Computed values

1. quartz (silicon(IV) oxide) in P3₂21, B_Si-N_O associate, in its lowest form at each charge: DFT-HSE06 (remark: the spin is unsure; the supercell may bias an open shell's anisotropy; not checked against measurements) slope of the formation energy with tensile biaxial strain in the (001) plane (charge 0) 26 meV/%, slope of the formation energy with tensile strain under uniaxial stress along [100] (charge 0, minimum over orientations) 3 meV/%, slope of the formation energy with tensile strain under uniaxial stress along [100] (charge 0, maximum over orientations) 30 meV/%
2. o-hafnium dioxide in Pca2₁, Y_Hf-Hᵢ associate, in its lowest form at each charge: DD-r2SCAN (remark: the supercell may bias an open shell's anisotropy; not checked against measurements) slope of the formation energy with tensile biaxial strain in the (001) plane (charge +1, Fermi level at the valence band top) -158 meV/%, slope of the formation energy with tensile strain under uniaxial stress along [100] (charge +1, Fermi level at the valence band top) -39 meV/%
3. ZrSiO4 in I41/amd, Al on Si's site next to F on O's site, in its lowest form at each charge: DFT-HSE06 (remark: the supercell may bias an open shell's anisotropy; not checked against measurements) slope of the formation energy with tensile biaxial strain in the (001) plane (charge -1, Fermi level at the valence band top) -127 meV/%, slope of the formation energy with tensile strain under uniaxial stress along [100] (charge -1, Fermi level at the valence band top, minimum over orientations) -79 meV/%, slope of the formation energy with tensile strain under uniaxial stress along [100] (charge -1, Fermi level at the valence band top, maximum over orientations) -43 meV/%
4. alpha-Al2O3 in R-3c, Mg on Al's site next to a vacancy of Al, in its lowest form at each charge: DD-r2SCAN (remark: the spin is unsure; the supercell may bias an open shell's anisotropy; not checked against measurements) slope of the formation energy with tensile biaxial strain in the (001) plane (charge -1, Fermi level at the valence band top) -301 meV/%, slope of the formation energy with tensile strain under uniaxial stress along [100] (charge -1, Fermi level at the valence band top, minimum over orientations) -128 meV/%, slope of the formation energy with tensile strain under uniaxial stress along [100] (charge -1, Fermi level at the valence band top, maximum over orientations) -64 meV/%
5. hafnium zirconate in Pc, N_O-Ta_Hf associate, an ordered alloy, in its lowest form at each charge: DFT-HSE06 (remark: the supercell may bias an open shell's anisotropy; not checked against measurements) slope of the formation energy with tensile biaxial strain in the (001) plane (charge -1, Fermi level at the valence band top) 1 meV/%, slope of the formation energy with tensile strain under uniaxial stress along [100] (charge -1, Fermi level at the valence band top) 34 meV/%
6. argutite (germanium oxide), As_Ge-N_O associate, in its lowest form at each charge: DFT-r2SCAN (remark: the supercell may bias an open shell's anisotropy; not checked against measurements) slope of the formation energy with tensile biaxial strain in the (001) plane (charge +1, Fermi level at the valence band top) -24 meV/%, slope of the formation energy with tensile strain under uniaxial stress along [100] (charge +1, Fermi level at the valence band top) -6 meV/%
7. rhombohedral lanthanum aluminum oxide, Ti_Al, in its lowest form at each charge: DD-r2SCAN (remark: rough, as the host's stress is far from linear; the supercell may bias an open shell's anisotropy; not checked against measurements) slope of the formation energy with tensile biaxial strain in the (001) plane (charge 0) -215 meV/%, slope of the formation energy with tensile strain under uniaxial stress along [100] (charge 0, minimum over orientations) -53 meV/%, slope of the formation energy with tensile strain under uniaxial stress along [100] (charge 0, maximum over orientations) -49 meV/%
8. cubic yttrium(III) oxide, Ge_Y-Hf_Y associate, in its lowest form at each charge: DD-r2SCAN (remark: the supercell may bias an open shell's anisotropy; not checked against measurements) slope of the formation energy with tensile biaxial strain in the (001) plane (charge -1, Fermi level at the valence band top, minimum over orientations) -73 meV/%, slope of the formation energy with tensile biaxial strain in the (001) plane (charge -1, Fermi level at the valence band top, maximum over orientations) 61 meV/%, slope of the formation energy with tensile strain under uniaxial stress along [110] (charge -1, Fermi level at the valence band top, minimum over orientations) -56 meV/%, slope of the formation energy with tensile strain under uniaxial stress along [110] (charge -1, Fermi level at the valence band top, maximum over orientations) 73 meV/%